Computed values

HSE06 gives arsenopyrite FeAsS a theoretical least direct gap of 1.67 eV. Experiment gives FeAsS (P21/c) a band gap of 0.78 eV. HSE06 gives KSbSe2 (P-1) a theoretical least direct gap of 2.10 eV and a theoretical band gap with spin-orbit coupling of 2.02 eV. HSE06 gives elpasolite Cs2AgSbCl6 a theoretical least direct gap of 3.26 eV. HSE06 gives ordered InAs0.25P0.75 (No. 38) a theoretical least direct gap of 1.10 eV.